Calculated properties

r²SCAN+rVV10 on rev-vdW-DF2 geometries gives an ordered monolayer of the phosphonic acid C6H2F5O3P (R-PO(OH)2 → RPO3H* + ½ H2, R = pentafluorophenyl) on bare Ir(111) substrate (3.93 molecules per nm², 2 per cell) (remark: not checked against measurements; a thicker slab probably binds a little more strongly) a monolayer formation energy per molecule from the uncoated substrate and the vapor (negative values favorable) of -2.00 eV. rev-vdW-DF2 predicts that an ordered monolayer of the thiol C11H24S (R-SH → RS* + ½ H2, R = undecyl) on bare Rh(111) substrate (4.6 molecules per nm², 2 per cell) (remark: not checked against measurements) has a monolayer formation energy per molecule from the uncoated substrate and the vapor (negative values favorable) of -2.83 eV, an area-normalized reaction energy with respect to the uncoated substrate and the vapor (negative values favorable) of -13.0 eV/nm² and a bare-substrate work function of 5.46 eV. r²SCAN+rVV10 on rev-vdW-DF2 geometries gives an ordered monolayer of the thiol C6H6S (R-SH → RS* + H*, R = phenyl, H* on a surface anion) on bare hexagonal La2O3(0001) (4.99 molecules per nm², 2 per cell) (remark: not checked against measurements; includes a rearrangement of the surface) a monolayer formation energy per molecule from the uncoated substrate and the vapor (negative values favorable) of -1.56 eV. BEEF-vdW on rev-vdW-DF2 geometries gives an ordered monolayer of the thiol C12H26S (R-SH → RS* + H*, R = dodecyl, H* on a surface anion) on bare tetragonal SrTiO3(001), SrO-ended (3.3 molecules per nm², 1 per cell) (remark: not checked against measurements) a monolayer formation energy per molecule from the uncoated substrate and the vapor (negative values favorable) of -1.91 eV. rev-vdW-DF2 gives an ordered monolayer of the carboxylic acid C19H38O2 (R-COOH → RCOO* + ½ H2, R = octadecyl) on clean ZrN(100) (3.82 molecules per nm², 2 per cell) (remark: not checked against measurements) a monolayer formation energy per molecule from the uncoated substrate and the vapor (negative values favorable) of -4.39 eV, an area-normalized reaction energy with respect to the uncoated substrate and the vapor (negative values favorable) of -16.8 eV/nm² and a bare-substrate work function of 2.72 eV. optB88-vdW on rev-vdW-DF2 geometries predicts that an ordered monolayer of the carboxylic acid C19H38O2 (R-COOH → RCOO* + ½ H2, R = octadecyl) on bare WC(0001), ending in W (4.55 molecules per nm², 1 per cell) (remark: not checked against measurements; a carboxylate has bent over, and binds through its carbon too) has a monolayer formation energy per molecule from the uncoated substrate and the vapor (negative values favorable) of -4.12 eV. r²SCAN+rVV10 on rev-vdW-DF2 geometries predicts that an ordered monolayer of the aminosilane C8H21NSi (O-H* + R-SiMe2(NMe2) → O-SiMe2R* + HNMe2, R = butyl) on hydroxylated (-111) surface of monoclinic ZrO2, with 4.5 bridging OH per square nanometre (2.25 molecules per nm², 1 per cell) (remark: not checked against measurements; includes a rearrangement of the surface) has a monolayer formation energy per molecule from the uncoated substrate and the vapor (negative values favorable) of -1.22 eV. BEEF-vdW on rev-vdW-DF2 geometries gives an ordered monolayer of the carboxylic acid C9H18O2 (R-COOH → RCOO* + ½ H2, R = octyl) on bare TiC(100) (4.29 molecules per nm², 2 per cell) (remark: not checked against measurements) a monolayer formation energy per molecule from the uncoated substrate and the vapor (negative values favorable) of -1.39 eV and a bare-substrate work function of 4.65 eV. BEEF-vdW on rev-vdW-DF2 geometries predicts that an ordered monolayer of C6H6O (R-OH → RO* + H*, R = phenyl, H* on a surface anion) on rutile GeO2, clean (110) surface (3.74 molecules per nm², 2 per cell) (remark: not checked against measurements; sensitive to the slab's thickness) has a monolayer formation energy per molecule from the uncoated substrate and the vapor (negative values favorable) of -0.98 eV. rev-vdW-DF2 predicts that an ordered monolayer of the sulfonic acid C10H5F17O3S (R-SO3H → RSO3* + H*, R = 1H,1H,2H,2H-perfluorodecyl, H* on a surface anion) on wurtzite ZnO, clean (10-10) surface (2.98 molecules per nm², 1 per cell) (remark: not checked against measurements) has a monolayer formation energy per molecule from the uncoated substrate and the vapor (negative values favorable) of -3.42 eV and an area-normalized reaction energy with respect to the uncoated substrate and the vapor (negative values favorable) of -10.2 eV/nm². optB88-vdW on rev-vdW-DF2 geometries gives an ordered monolayer of the phosphonic acid C10H6F17O3P (R-PO(OH)2 → RPO3H* + ½ H2, R = 1H,1H,2H,2H-perfluorodecyl) on clean RuAl(110) (2.28 molecules per nm², 2 per cell) (remark: not checked against measurements; r2SCAN+rVV10's magnetism here may be an artefact) a monolayer formation energy per molecule from the uncoated substrate and the vapor (negative values favorable) of -2.93 eV. optB88-vdW on rev-vdW-DF2 geometries predicts that an ordered monolayer of the carboxylic acid C3H6O2 (R-COOH → RCOO* + ½ H2, R = ethyl) on bare Al(111) substrate (4.84 molecules per nm², 1 per cell) (remark: not checked against measurements; a thicker slab binds a little more weakly) has a monolayer formation energy per molecule from the uncoated substrate and the vapor (negative values favorable) of -2.15 eV.